DFT results

HSE06, changed by as much as spin-orbit coupling changes PBE's run on ZnTe (zinc telluride), gap: HSE06, wavelength: 589, thickness: 500 finished: computed band gap including spin-orbit coupling = 2.04 eV; vs measured: band gap 2.25 eV (zinc blende)